Relaxed structures from a DFT study of these cases:
- an O vacancy with 2 N in place of 2 O beside it near the interface of amorphous HfO2 on amorphous In2O3
- an O vacancy near the interface of amorphous HfO2 on amorphous In2O3

They can include metastable forms and reference structures, such as a clean host or a free molecule. Learned potentials proposed many of the starting structures, and made any amorphous part.

A periodic cell (Hf40In52N2O155, charge +2), relaxed in r2SCAN:
249
Lattice="11 0 0 0 11 0 0 0 26.2338" pbc="T T T"
O 9.519 7.191 0.214
Hf 7.706 8.22 0.166
O 5.863 9.524 0.214
Hf 5.617 5.52 0.314
O 10.984 4.626 0.42
In 1.829 5.726 0.493
O 3.923 6.49 0.51
In 9.831 0.29 0.622
O 1.069 0.867 0.577
O 7.724 0.953 0.73
O 2.707 3.718 1.001
O 2.801 9.686 1.131
In 5.726 0.385 1.369
In 0.75 2.953 1.431
In 4.362 8.33 1.392
O 3.77 1.303 1.584
O 6.513 7.247 1.625
O 8.673 9.393 1.623
O 9.898 2.027 1.924
In 10.724 8.332 1.852
In 7.904 2.881 2.026
O 5.582 4.628 2.09
O 1.48 7.194 2.056
In 2.119 0.164 2.465
O 6.089 2.028 2.667
In 4.198 3.082 2.696
O 0.947 4.698 2.953
O 0.211 10.155 3.045
O 8.175 4.685 3.183
O 5.596 10.146 3.165
O 1.331 1.942 3.317
In 7.475 9.19 3.268
O 4.293 7.421 3.37
In 6.302 6.029 3.465
In 10.115 5.353 3.617
In 2.353 6.388 3.74
O 9.963 7.459 3.68
In 10.264 1.455 3.961
O 8.227 1.973 4.094
O 3.491 4.49 4.17
O 7.074 7.63 4.484
O 2.675 10.526 4.5
In 6.328 0.919 4.595
O 4.336 1.971 4.664
In 1.581 3.561 4.68
In 4.233 8.991 4.821
O 10.396 3.426 4.939
O 7.9 10.4 4.911
In 0.782 9.542 4.998
O 2.239 7.996 5.214
In 8.122 3.698 5.314
O 6.316 5.034 5.412
O 1.28 5.553 5.568
In 8.879 7.555 5.569
O 10.732 0.448 5.708
O 9.184 5.53 5.699
In 4.767 3.652 5.856
In 3.224 0.81 6.141
O 5.099 10.609 6.107
O 6.684 2.396 6.264
O 10.348 8.842 6.439
O 1.873 2.516 6.466
O 4.588 7.849 6.632
In 9.008 10.542 6.635
In 10.742 4.792 6.888
In 2.613 6.663 6.924
O 4.112 5.125 7.249
In 5.967 6.275 7.208
O 7.575 7.845 7.178
O 4.227 2.246 7.525
In 0.353 1.557 7.575
O 1.91 10.839 7.618
O 9.828 3.072 7.75
In 5.741 9.325 7.798
In 6.064 1.391 8.006
O 7.438 10.757 8.047
O 1.462 4.891 8.165
O 10.153 0.035 8.402
O 1.54 7.578 8.431
In 2.928 3.535 8.544
In 0.454 9.307 8.523
O 9.816 5.886 8.575
O 7.188 5.08 8.661
O 4.763 10.839 9.046
In 8.214 7.188 9.084
O 5.939 7.632 9.051
O 1.508 2.049 9.425
In 9.004 3.921 9.5
In 2.749 0.27 9.604
In 0.647 6.059 9.638
O 9.691 8.694 9.636
O 6.481 2.182 9.879
In 8.711 10.799 9.961
O 4.003 4.184 10.148
In 6.025 4.254 10.21
O 1.447 9.857 10.398
O 9.318 1.815 10.683
O 10.654 4.472 10.717
O 6.821 9.937 10.769
In 5.593 0.635 11.047
In 5.574 7.821 11.046
In 0.331 2.542 11.183
O 3.519 7.246 11.184
O 7.955 7.351 11.203
O 3.612 0.995 11.404
O 7.856 4.168 11.365
O 0.67 6.913 11.503
O 5.764 5.786 11.663
In 9.887 8.114 11.731
In 2.052 8.507 11.857
O 1.935 4.011 11.994
In 3.69 5.283 11.98
O 9.276 10.209 11.958
In 8.169 2.453 12.527
In 7.675 5.862 12.678
O 6.848 0.831 12.774
O 0.908 1.374 12.89
In 2.982 2.312 12.941
In 0.195 5.168 12.891
In 7.377 9.795 12.887
O 5.794 8.481 12.996
O 10.049 3.277 13.125
O 4.603 3.604 13.11
O 9.584 6.614 13.312
O 0.301 8.909 13.265
O 3.208 9.087 13.487
In 10.515 10.811 13.504
O 3.977 6.052 14.117
O 7.168 3.098 14.345
O 3.688 1.076 14.515
O 1.356 3.949 14.488
O 6.79 5.78 14.538
O 8.841 9.24 14.477
O 0.856 6.414 14.632
Hf 4.52 8.042 14.64
In 2.32 10.451 14.724
O 9.206 1.066 14.764
Hf 0.049 2.553 14.812
Hf 5.426 4.199 14.825
Hf 10.556 7.87 15.084
O 0.655 0.522 15.293
Hf 2.45 5.514 15.519
O 6.3 8.386 15.482
O 1.239 8.87 15.708
O 9.545 3.497 15.861
O 3.551 3.837 15.915
Hf 7.771 2.122 16.048
O 3.872 9.806 16.114
Hf 4.734 0.763 16.237
O 9.182 6.422 16.187
N 9.323 0.709 16.264
O 3.397 7.224 16.281
Hf 8.191 9.845 16.338
O 5.758 2.698 16.372
Hf 7.138 6.793 16.356
O 0.881 2.526 16.744
O 5.639 5.429 16.685
N 6.615 0.155 16.833
O 9.964 8.927 16.879
Hf 2.387 8.611 17.345
Hf 9.326 4.749 17.371
O 1.823 5.139 17.402
Hf 0.172 0.831 17.502
O 3.44 1.179 17.611
O 7.456 8.433 17.627
Hf 2.552 3.214 17.694
O 7.924 3.254 17.742
Hf 6.145 4.121 18.077
O 0.847 7.501 18.107
O 1.323 10.31 18.101
O 7.601 5.728 18.235
O 4.38 3.399 18.611
O 8.626 10.383 18.674
O 10.647 4.568 18.785
Hf 10.25 8.689 18.918
Hf 6.623 9.912 18.882
O 10.023 1.686 18.97
O 1.479 1.715 19.06
O 3.283 9.148 19.18
Hf 1.292 5.905 19.37
Hf 2.915 0.221 19.45
O 5.886 8.158 19.536
O 3.239 6.331 19.605
O 5.048 0.022 19.66
O 2.131 3.968 19.663
O 9.092 7.365 19.813
Hf 0.218 3.028 20.141
O 6.065 4.625 20.091
Hf 7.157 6.604 20.174
Hf 8.955 0.654 20.398
O 10.529 10.078 20.352
Hf 4.072 7.779 20.543
O 7.229 1.918 20.581
Hf 4.083 3.765 20.565
O 0.498 7.597 20.565
O 3.645 1.772 20.829
O 7.223 10.354 20.905
O 0.293 5.031 21.178
O 8.42 5.258 21.221
O 1.972 10.804 21.249
O 9.598 2.555 21.323
Hf 5.637 0.884 21.449
O 5.512 6.73 21.506
Hf 7.458 3.6 21.81
Hf 9.898 6.635 21.813
Hf 0.874 9.199 21.796
O 1.097 2.575 21.998
O 3.186 4.815 22.009
O 7.831 7.689 21.95
O 2.791 8.144 22.05
O 5.382 2.936 22.118
O 9.282 0.231 22.369
O 10.023 8.617 22.635
O 4.296 10.988 22.667
Hf 2.495 1.153 22.825
Hf 8.035 9.653 22.838
Hf 1.304 4.536 23.018
O 6.467 4.849 23.197
O 0.653 6.57 23.178
Hf 10.238 1.867 23.277
Hf 6.527 6.868 23.354
O 6.797 0.385 23.481
O 8.205 2.855 23.488
Hf 4.45 4.477 23.627
O 6.163 8.897 23.579
O 0.809 0.667 23.776
O 3.014 2.895 23.827
O 9.201 6.351 23.843
O 1.181 9.116 23.843
O 10.742 3.749 24
O 4.586 6.504 23.959
Hf 2.654 7.387 24.011
O 2.493 5.305 24.519
Hf 5.046 10.376 24.484
Hf 10.48 7.947 24.663
O 3.145 0.479 24.835
O 8.575 9.082 24.754
O 3.556 8.975 24.915
O 9.369 1.211 25.023
Hf 7.441 1.845 25.075
In 9.399 4.851 25.337
O 6.91 6.614 25.397
O 4.987 3.932 25.507
O 5.494 1.184 25.562
O 1.291 7.443 25.598
Hf 1.808 10.135 25.587
In 3.547 2.29 25.874
O 7.826 3.686 26.192
O 10.876 9.546 26.224

A periodic cell (Hf40In52N2O155, charge +2), relaxed in r2SCAN:
249
Lattice="11 0 0 0 11 0 0 0 26.2338" pbc="T T T"
O 7.742 3.768 0
O 9.505 7.181 0.223
Hf 7.68 8.178 0.183
Hf 5.746 5.419 0.337
O 5.795 9.462 0.276
O 10.993 4.61 0.397
In 1.857 5.697 0.432
O 4.003 6.375 0.455
In 9.786 0.28 0.623
O 1.013 0.848 0.574
O 7.678 0.96 0.737
O 2.689 3.695 0.985
O 2.751 9.684 1.1
In 4.228 8.241 1.307
In 5.683 0.338 1.414
In 0.725 2.938 1.429
O 3.732 1.281 1.603
O 6.613 7.081 1.593
O 8.646 9.401 1.616
In 10.736 8.299 1.839
O 9.864 2.017 1.932
O 1.547 7.185 1.992
In 7.869 2.865 2.064
O 5.593 4.558 2.125
In 2.085 0.143 2.465
O 6.069 1.981 2.691
In 4.185 3.047 2.713
O 0.94 4.69 2.935
O 0.21 10.106 3.04
O 8.171 4.662 3.201
O 5.619 10.159 3.244
O 1.302 1.925 3.308
O 4.309 7.423 3.316
In 7.504 9.209 3.297
In 6.313 6.003 3.469
In 10.109 5.332 3.618
In 2.359 6.366 3.707
O 9.986 7.441 3.671
In 10.244 1.447 3.977
O 8.211 1.962 4.118
O 3.485 4.481 4.161
O 7.086 7.622 4.467
O 2.671 10.514 4.499
In 6.317 0.9 4.627
O 4.319 1.963 4.68
In 1.581 3.546 4.664
In 4.251 8.988 4.8
O 10.396 3.419 4.927
In 0.78 9.52 5.004
O 7.91 10.392 4.954
O 2.256 7.977 5.173
In 8.116 3.684 5.344
O 6.313 5.022 5.42
O 1.274 5.549 5.53
In 8.875 7.538 5.575
O 10.716 0.418 5.708
O 9.181 5.517 5.688
In 4.761 3.641 5.866
In 3.21 0.796 6.149
O 5.092 10.607 6.145
O 6.673 2.38 6.281
O 1.85 2.494 6.446
O 10.344 8.816 6.446
O 4.584 7.843 6.627
In 8.997 10.509 6.684
In 10.758 4.774 6.851
In 2.614 6.654 6.889
O 4.107 5.122 7.237
In 5.951 6.266 7.226
O 7.553 7.83 7.174
O 4.208 2.239 7.533
In 0.339 1.533 7.564
O 1.895 10.817 7.617
O 9.805 3.059 7.694
In 5.705 9.291 7.847
In 6.043 1.356 8.006
O 1.481 4.889 8.115
O 7.42 10.709 8.116
O 10.138 0.022 8.424
O 1.546 7.588 8.388
O 9.816 5.909 8.515
In 0.444 9.303 8.541
In 2.931 3.532 8.568
O 7.189 5.067 8.636
In 8.189 7.167 9.077
O 5.944 7.621 9.123
O 4.745 10.831 9.058
O 1.508 2.034 9.396
In 9.019 3.952 9.422
In 2.73 0.246 9.605
In 0.648 6.071 9.569
O 9.646 8.71 9.647
O 6.477 2.164 9.861
In 8.661 10.721 10.021
O 4.049 4.235 10.116
In 6.067 4.241 10.221
O 1.458 9.812 10.408
O 10.71 4.423 10.583
O 9.37 1.695 10.685
O 6.716 9.894 10.944
In 5.546 0.651 11.044
In 0.347 2.497 11.155
O 7.975 7.227 11.191
In 5.716 7.846 11.199
O 7.934 4.121 11.292
O 3.628 7.274 11.27
O 3.564 1.023 11.389
O 0.655 6.941 11.421
O 5.815 5.733 11.744
In 9.843 8.111 11.727
O 1.97 4.015 11.907
In 2.086 8.479 11.892
In 3.727 5.279 11.967
O 9.119 10.105 12.076
In 8.312 2.384 12.445
O 6.738 0.996 12.749
In 0.278 5.155 12.731
In 7.749 5.728 12.703
O 0.863 1.329 12.899
In 2.925 2.293 12.963
O 10.164 3.394 13.04
O 4.519 3.595 13.167
In 7.271 10.023 13.186
O 9.626 6.601 13.284
O 5.909 8.483 13.253
O 0.329 8.908 13.266
O 3.201 8.959 13.595
In 10.39 10.742 13.6
O 7.209 3.436 14.12
O 4.086 6.048 14.206
O 9.102 1.253 14.262
O 1.016 6.412 14.334
O 1.48 3.87 14.445
O 3.452 0.969 14.52
O 6.85 5.935 14.56
Hf 0.13 2.482 14.703
Hf 5.393 4.344 14.792
Hf 4.593 8.064 14.822
O 9.008 9.172 14.751
In 2.162 10.263 14.799
Hf 10.586 7.655 14.96
O 0.508 0.456 15.356
Hf 2.439 5.51 15.469
Hf 7.764 2.216 15.566
N 6.826 0.235 15.739
O 9.6 3.271 15.772
O 1.087 8.715 15.876
O 3.585 3.922 15.979
O 9.417 6.145 16.047
O 6.319 8.318 15.958
Hf 4.675 0.752 16.107
O 3.805 9.74 16.111
O 5.769 2.678 16.16
O 3.348 7.197 16.314
Hf 7.324 6.687 16.377
Hf 8.177 9.803 16.562
O 0.899 2.489 16.712
O 5.745 5.379 16.718
N 6.339 10.854 17.118
O 10.018 10.245 17.249
Hf 9.399 4.541 17.29
O 1.632 5.168 17.291
O 8.514 8.071 17.444
O 3.435 1.24 17.547
O 7.919 3.069 17.497
Hf 2.392 8.47 17.524
Hf 0.332 0.732 17.595
Hf 2.532 3.272 17.649
Hf 6.207 3.98 18.018
O 0.548 7.557 18.065
O 7.751 5.543 18.206
O 1.603 10.303 18.197
O 4.395 3.364 18.596
O 10.601 4.49 18.806
Hf 10.014 8.69 18.875
O 8.208 10.234 18.903
O 10.03 1.596 18.966
Hf 6.215 9.995 18.996
O 1.513 1.782 19.097
O 3.775 9.367 19.108
O 2.92 6.876 19.151
O 6.03 7.995 19.238
Hf 1.109 5.939 19.308
Hf 2.994 0.348 19.469
O 2.178 4.127 19.595
O 5.05 0.417 19.765
O 9.057 7.304 19.921
O 6.11 4.554 20.047
Hf 7.166 6.515 20.138
Hf 0.192 3.012 20.165
O 10.434 10.072 20.293
Hf 8.86 0.622 20.367
Hf 4.063 7.817 20.42
O 7.218 1.913 20.638
Hf 4.093 3.716 20.555
O 0.444 7.59 20.567
O 3.511 1.854 20.974
O 6.953 10.32 21.087
O 0.266 5.017 21.154
O 1.947 10.796 21.197
O 9.566 2.554 21.313
O 8.434 5.228 21.255
O 5.457 6.749 21.356
Hf 5.653 0.924 21.646
Hf 0.806 9.216 21.729
Hf 7.452 3.607 21.828
Hf 9.871 6.627 21.831
O 3.183 4.843 21.933
O 2.78 8.161 21.906
O 1.051 2.577 21.997
O 7.762 7.666 21.983
O 5.374 2.965 22.173
O 9.191 0.229 22.339
O 9.974 8.624 22.629
O 4.234 10.973 22.711
Hf 2.441 1.145 22.823
Hf 7.982 9.63 22.852
Hf 1.288 4.519 22.987
O 0.683 6.574 23.116
O 6.419 4.905 23.152
Hf 10.173 1.866 23.273
Hf 6.4 6.909 23.321
O 8.165 2.884 23.528
O 6.743 0.432 23.564
Hf 4.407 4.488 23.611
O 6.107 8.931 23.614
O 0.732 0.656 23.752
O 2.968 2.905 23.801
O 4.479 6.546 23.806
O 1.161 9.12 23.782
O 9.267 6.343 23.876
Hf 2.582 7.397 23.916
O 10.72 3.748 23.975
O 2.475 5.306 24.482
Hf 4.978 10.362 24.537
Hf 10.445 7.955 24.656
O 3.079 0.492 24.845
O 8.538 9.071 24.768
O 3.498 8.958 24.904
O 9.312 1.232 25.035
Hf 7.375 1.859 25.111
In 9.395 4.839 25.347
O 6.856 6.634 25.324
O 5.001 3.901 25.458
O 5.435 1.156 25.621
O 1.27 7.436 25.558
Hf 1.75 10.129 25.566
In 3.529 2.288 25.874
O 10.838 9.533 26.208

A periodic cell (Hf40In52N2O155, charge +2), relaxed in r2SCAN:
249
Lattice="11 0 0 0 11 0 0 0 26.2338" pbc="T T T"
O 9.505 7.168 0.227
Hf 7.693 8.184 0.179
O 5.846 9.503 0.222
Hf 5.575 5.511 0.3
O 10.96 4.596 0.414
In 1.799 5.696 0.522
O 3.884 6.48 0.502
In 9.815 0.257 0.641
O 1.052 0.849 0.573
O 7.71 0.918 0.745
O 2.69 3.697 0.994
O 2.781 9.68 1.129
In 5.708 0.367 1.377
In 0.732 2.925 1.42
In 4.333 8.316 1.393
O 3.757 1.29 1.585
O 6.479 7.224 1.614
O 8.656 9.369 1.629
O 9.88 2.005 1.925
In 10.712 8.321 1.86
In 7.891 2.869 2.029
O 5.561 4.619 2.075
O 1.475 7.197 2.057
In 2.105 0.153 2.465
O 6.075 2.017 2.666
In 4.185 3.073 2.692
O 0.941 4.697 2.923
O 0.191 10.152 3.041
O 8.162 4.68 3.166
O 5.575 10.143 3.179
O 1.318 1.935 3.307
In 7.457 9.196 3.277
O 4.278 7.426 3.372
In 6.301 6.013 3.451
In 10.104 5.342 3.599
In 2.345 6.395 3.74
O 9.964 7.449 3.684
In 10.25 1.455 3.963
O 8.212 1.979 4.102
O 3.483 4.491 4.157
O 7.073 7.617 4.468
O 2.655 10.534 4.503
In 6.309 0.925 4.604
O 4.32 1.975 4.662
In 1.574 3.563 4.657
In 4.216 9.003 4.82
O 10.393 3.432 4.912
O 7.876 10.408 4.913
In 0.763 9.546 4.998
O 2.224 8.007 5.212
In 8.114 3.695 5.327
O 6.309 5.032 5.403
O 1.274 5.561 5.538
In 8.87 7.546 5.568
O 10.71 0.448 5.707
O 9.173 5.523 5.678
In 4.754 3.66 5.85
In 3.201 0.823 6.144
O 5.074 10.623 6.118
O 6.667 2.398 6.27
O 10.328 8.846 6.436
O 1.848 2.529 6.452
O 4.571 7.864 6.631
In 8.983 10.539 6.636
In 10.746 4.803 6.859
In 2.603 6.675 6.915
O 4.106 5.143 7.231
In 5.954 6.29 7.194
O 7.553 7.854 7.162
O 4.204 2.266 7.521
In 0.33 1.572 7.567
O 1.883 10.862 7.625
O 9.801 3.09 7.704
In 5.699 9.338 7.817
In 6.035 1.399 8.013
O 1.47 4.936 8.129
O 7.409 10.759 8.052
O 10.124 0.054 8.394
O 1.548 7.622 8.42
In 2.916 3.563 8.543
O 9.811 5.933 8.508
In 0.435 9.333 8.522
O 7.181 5.094 8.641
In 8.195 7.197 9.068
O 5.925 7.645 9.057
O 4.726 10.869 9.054
O 1.489 2.085 9.412
In 9.005 3.965 9.453
In 2.715 0.304 9.616
In 0.63 6.111 9.594
O 9.665 8.706 9.614
O 6.474 2.184 9.882
In 8.671 10.81 9.944
O 4.02 4.216 10.123
In 6.041 4.263 10.212
O 1.424 9.877 10.402
O 10.671 4.507 10.611
O 9.345 1.811 10.682
O 6.758 9.967 10.79
In 5.537 0.681 11.069
In 5.604 7.83 11.069
In 0.338 2.602 11.182
O 3.533 7.287 11.206
O 7.938 7.316 11.19
O 7.889 4.178 11.327
O 3.554 1.042 11.424
O 0.65 6.967 11.476
O 5.768 5.78 11.683
In 9.845 8.139 11.714
O 1.929 4.082 11.945
In 2.05 8.544 11.865
O 9.209 10.189 11.917
In 3.692 5.304 11.956
In 8.242 2.446 12.483
In 7.685 5.824 12.707
O 6.745 0.898 12.815
In 0.235 5.259 12.838
O 0.888 1.385 12.921
In 7.322 9.876 12.903
In 2.926 2.358 12.988
O 10.173 3.464 13.041
O 5.783 8.512 13.03
O 4.571 3.602 13.11
O 9.566 6.681 13.323
O 0.274 8.952 13.28
O 3.175 9.073 13.539
In 10.374 10.831 13.502
O 3.954 6.052 14.117
O 9.158 1.407 14.205
O 7.244 3.402 14.187
O 1.505 3.872 14.456
O 6.67 5.955 14.523
O 8.81 9.337 14.475
O 3.544 1.066 14.572
Hf 0.083 2.554 14.71
O 0.825 6.363 14.654
Hf 4.543 8.055 14.654
In 2.207 10.436 14.747
Hf 5.422 4.251 14.78
Hf 10.54 7.864 15.055
O 0.421 0.461 15.328
Hf 2.459 5.482 15.514
O 6.336 8.45 15.558
O 1.231 8.825 15.716
Hf 7.934 2.247 15.764
O 9.609 3.536 15.779
O 3.607 3.835 15.955
O 3.873 9.789 16.094
Hf 4.717 0.749 16.219
O 5.865 2.585 16.183
O 9.14 6.394 16.166
O 3.421 7.197 16.302
Hf 7.12 6.765 16.392
Hf 8.135 9.746 16.375
N 9.115 0.658 16.511
O 0.881 2.471 16.702
O 5.682 5.34 16.706
O 9.937 8.873 16.865
N 6.549 10.989 16.983
Hf 9.347 4.738 17.359
O 1.799 5.1 17.389
Hf 2.384 8.573 17.353
Hf 0.122 0.819 17.522
O 3.46 1.15 17.607
O 7.978 3.211 17.599
Hf 2.548 3.18 17.676
O 7.471 8.325 17.715
Hf 6.199 4.016 18.063
O 0.839 7.472 18.113
O 1.33 10.306 18.059
O 7.634 5.641 18.25
O 4.408 3.329 18.58
O 10.642 4.528 18.791
O 8.617 10.285 18.753
Hf 10.22 8.644 18.927
O 1.46 1.681 19.049
O 10.003 1.663 19.016
Hf 6.598 9.833 18.956
O 3.247 9.095 19.201
Hf 1.283 5.865 19.367
Hf 2.893 0.177 19.453
O 2.138 3.925 19.644
O 3.232 6.274 19.604
O 5.848 8.081 19.555
O 5.015 10.947 19.707
O 9.1 7.295 19.831
O 6.082 4.563 20.062
Hf 0.214 2.993 20.16
Hf 7.154 6.539 20.175
Hf 8.944 0.608 20.42
O 10.549 10.031 20.352
Hf 4.087 3.726 20.539
O 7.222 1.87 20.572
O 0.497 7.548 20.573
Hf 4.053 7.713 20.564
O 3.635 1.74 20.823
O 7.201 10.314 20.944
O 0.296 4.986 21.177
O 8.412 5.212 21.238
O 9.586 2.524 21.347
O 1.971 10.762 21.256
Hf 5.62 0.846 21.465
O 5.502 6.651 21.513
Hf 7.463 3.547 21.821
Hf 9.895 6.59 21.822
Hf 0.871 9.15 21.801
O 7.816 7.651 21.946
O 1.09 2.528 22.003
O 3.184 4.761 21.996
O 5.381 2.901 22.108
O 2.783 8.092 22.072
O 9.282 0.184 22.38
O 10.014 8.573 22.638
O 4.285 10.956 22.681
Hf 2.49 1.117 22.831
Hf 8.023 9.609 22.857
Hf 1.306 4.497 23.024
O 6.472 4.8 23.207
O 0.638 6.523 23.184
Hf 10.231 1.825 23.294
Hf 6.53 6.82 23.358
O 6.788 0.344 23.493
O 8.202 2.809 23.501
Hf 4.448 4.439 23.616
O 6.151 8.852 23.59
O 0.81 0.626 23.794
O 3.006 2.862 23.824
O 9.179 6.315 23.848
O 1.168 9.073 23.853
O 10.738 3.708 24
O 4.589 6.462 23.977
Hf 2.646 7.347 24.038
O 2.491 5.267 24.514
Hf 5.039 10.339 24.5
Hf 10.467 7.91 24.674
O 3.143 0.454 24.841
O 8.564 9.045 24.764
O 3.54 8.946 24.928
O 9.362 1.164 25.034
Hf 7.433 1.805 25.092
In 9.38 4.806 25.327
O 6.906 6.577 25.401
O 4.974 3.904 25.503
O 5.485 1.155 25.567
O 1.266 7.389 25.602
Hf 1.788 10.125 25.581
In 3.54 2.269 25.875
O 7.823 3.638 26.189
O 10.865 9.518 26.227

A periodic cell (Hf40In52N2O155, charge +3, net moment 1 μB), relaxed in r2SCAN:
249
Lattice="11 0 0 0 11 0 0 0 26.2338" pbc="T T T"
Hf 7.677 8.142 0.167
O 5.855 9.469 0.183
Hf 5.541 5.486 0.328
O 9.497 7.149 0.261
O 10.953 4.55 0.437
In 1.833 5.607 0.451
In 9.773 0.203 0.64
O 1.027 0.787 0.565
O 3.867 6.46 0.602
O 7.698 0.878 0.738
O 2.674 3.629 0.983
O 2.714 9.553 1.173
In 0.712 2.814 1.287
In 5.719 0.32 1.362
In 4.408 8.326 1.477
O 3.767 1.238 1.587
O 6.45 7.206 1.635
O 8.605 9.346 1.645
O 9.839 1.973 1.92
In 10.617 8.327 1.865
In 7.868 2.899 2.046
O 5.597 4.535 2.084
O 1.409 7.105 2.062
In 2.09 0.131 2.445
O 6.114 1.917 2.701
In 4.205 3.015 2.693
O 8.213 4.801 2.906
O 1.026 4.974 2.887
O 5.438 9.951 3.038
O 0.186 10.135 3.014
O 1.325 2.007 3.223
In 7.374 9.173 3.277
In 6.423 5.928 3.447
O 4.273 7.4 3.439
In 10.074 5.344 3.555
O 10.018 7.46 3.72
In 2.433 6.421 3.813
In 10.242 1.542 3.947
O 3.525 4.463 4.144
O 8.224 2.166 4.218
O 7.1 7.579 4.473
O 2.616 10.583 4.497
In 1.628 3.595 4.613
In 6.342 1.016 4.674
O 4.354 1.987 4.687
O 10.506 3.529 4.78
In 4.188 9.038 4.823
O 7.824 10.475 4.848
In 0.731 9.573 4.984
O 2.21 8.06 5.232
O 6.391 4.983 5.431
O 9.207 5.521 5.649
O 1.392 5.574 5.566
In 8.887 7.544 5.576
O 10.646 0.49 5.666
In 8.211 3.645 5.698
In 4.77 3.681 5.874
In 3.188 0.842 6.148
O 5.057 10.627 6.102
O 6.653 2.372 6.395
O 1.817 2.538 6.405
O 10.295 8.897 6.428
O 4.567 7.884 6.645
In 8.923 10.561 6.611
In 10.826 4.908 6.836
In 2.65 6.732 6.959
O 4.138 5.171 7.236
In 5.976 6.314 7.178
O 7.553 7.872 7.153
In 0.301 1.601 7.515
O 4.16 2.283 7.534
O 9.685 3.179 7.502
O 1.843 10.892 7.609
In 5.662 9.348 7.845
In 5.966 1.396 8.105
O 1.494 4.978 8.144
O 7.371 10.76 8.063
O 10.079 0.113 8.353
O 1.523 7.67 8.411
O 9.819 6.003 8.453
In 0.399 9.38 8.511
In 2.916 3.595 8.579
O 7.189 5.091 8.611
In 8.188 7.237 9.075
O 5.944 7.663 9.086
O 4.679 10.873 9.068
O 1.44 2.129 9.365
In 8.99 4.001 9.391
In 2.669 0.344 9.61
In 0.62 6.158 9.59
O 9.631 8.771 9.609
O 6.428 2.209 9.948
In 8.637 10.848 9.934
O 4.034 4.28 10.124
In 6.049 4.319 10.23
O 1.39 9.909 10.395
O 10.659 4.52 10.509
O 9.313 1.875 10.595
O 6.695 10.005 10.844
In 5.479 0.725 11.146
In 5.636 7.882 11.126
In 0.319 2.658 11.16
O 3.557 7.336 11.191
O 7.939 7.331 11.199
O 7.908 4.246 11.288
O 3.497 1.123 11.4
O 0.62 7.017 11.463
O 5.778 5.818 11.729
In 9.819 8.194 11.719
In 2.05 8.572 11.844
O 1.912 4.186 11.905
O 9.177 10.25 11.912
In 3.695 5.358 11.963
In 8.235 2.501 12.416
In 0.239 5.32 12.83
In 7.693 5.832 12.757
O 6.723 0.976 12.851
O 0.86 1.443 12.86
In 7.309 9.957 12.947
In 2.887 2.427 12.999
O 10.197 3.538 12.994
O 4.558 3.636 13.114
O 5.819 8.546 13.13
O 9.558 6.741 13.341
O 0.247 8.992 13.272
O 3.172 9.042 13.527
In 10.366 10.887 13.483
O 9.158 1.503 14.119
O 7.26 3.589 14.099
O 3.981 6.061 14.154
O 1.573 3.848 14.423
O 3.5 1.066 14.521
O 8.767 9.429 14.51
O 6.676 6.078 14.581
O 0.817 6.356 14.649
Hf 0.105 2.584 14.675
Hf 4.547 8.094 14.725
In 2.195 10.407 14.727
Hf 5.407 4.338 14.769
Hf 10.539 7.893 15.042
O 0.456 0.484 15.257
Hf 2.456 5.491 15.527
Hf 8.019 2.412 15.647
O 9.664 3.683 15.704
O 1.246 8.767 15.686
O 6.291 8.492 15.779
O 3.634 3.853 15.967
O 3.845 9.8 16.042
O 5.949 2.525 16.137
Hf 4.661 0.793 16.161
O 9.188 6.499 16.222
O 3.408 7.197 16.333
Hf 8.182 9.871 16.425
N 9.085 0.802 16.531
Hf 7.139 6.805 16.457
O 0.856 2.481 16.682
O 5.716 5.328 16.723
O 10.038 9.114 16.816
N 6.302 10.749 17.038
Hf 9.39 4.786 17.359
O 1.757 5.106 17.382
Hf 2.306 8.539 17.382
Hf 0.114 0.797 17.458
O 8.031 3.258 17.543
O 3.485 1.203 17.597
Hf 2.53 3.183 17.684
O 7.802 8.332 17.795
O 1.466 10.375 17.932
Hf 6.227 3.998 18.063
O 0.712 7.49 18.152
O 7.646 5.636 18.266
O 4.408 3.361 18.571
O 8.471 10.41 18.72
O 10.633 4.494 18.817
Hf 9.963 8.584 18.819
O 10.023 1.606 19.017
O 1.46 1.678 19.015
Hf 6.534 9.748 18.991
O 3.216 9.064 19.202
Hf 2.879 0.157 19.418
Hf 1.233 5.852 19.403
O 5.841 7.931 19.411
O 3.182 6.266 19.591
O 2.127 3.91 19.652
O 4.985 10.877 19.746
O 9.095 7.168 19.891
O 6.098 4.513 20.078
Hf 0.208 2.944 20.159
Hf 7.143 6.451 20.218
O 10.471 9.904 20.231
Hf 8.91 0.597 20.397
Hf 4.075 3.678 20.54
Hf 4.034 7.684 20.536
O 7.192 1.82 20.565
O 0.512 7.427 20.661
O 3.625 1.708 20.813
O 7.161 10.24 20.965
O 0.281 4.909 21.212
O 1.91 10.737 21.211
O 9.564 2.476 21.343
O 8.411 5.135 21.276
Hf 5.604 0.791 21.489
O 5.482 6.654 21.516
Hf 0.825 9.099 21.747
Hf 7.449 3.486 21.833
Hf 9.895 6.515 21.846
O 1.073 2.465 22.005
O 3.181 4.722 22.007
O 7.802 7.586 21.971
O 5.367 2.85 22.127
O 2.773 8.062 22.055
O 9.296 0.112 22.344
O 10.002 8.512 22.636
O 4.247 10.904 22.682
Hf 2.462 1.052 22.824
Hf 8.018 9.554 22.843
Hf 1.302 4.423 23.036
O 6.454 4.763 23.204
O 0.628 6.44 23.241
Hf 10.219 1.756 23.283
Hf 6.5 6.784 23.377
O 6.769 0.304 23.474
O 8.207 2.764 23.51
Hf 4.444 4.383 23.622
O 6.14 8.811 23.592
O 0.795 0.562 23.797
O 2.991 2.802 23.82
O 1.146 9.01 23.829
O 9.175 6.26 23.889
O 10.75 3.623 24.033
O 4.566 6.413 23.993
Hf 2.627 7.302 24.005
O 2.486 5.212 24.535
Hf 5.022 10.286 24.496
Hf 10.459 7.851 24.678
O 8.556 8.989 24.76
O 3.121 0.388 24.867
O 3.522 8.893 24.912
O 9.348 1.091 25.021
Hf 7.425 1.753 25.088
In 9.371 4.724 25.323
O 6.878 6.532 25.422
O 4.953 3.878 25.523
O 5.472 1.116 25.557
O 1.282 7.371 25.629
Hf 1.779 10.026 25.572
In 3.55 2.212 25.861
O 7.82 3.567 26.174
O 10.844 9.474 26.231
